Computed values

When an oxygen substitutional on arsenic complexed with a copper substitutional on gallium in GaAs (charge -1, C3v symmetry) is calculated with r²SCAN, the mean distance from O to 3 Ga neighbours (for the defect's O, 64-site cell, one k-point) is 2.015 Å and the net spin moment is 0 μB.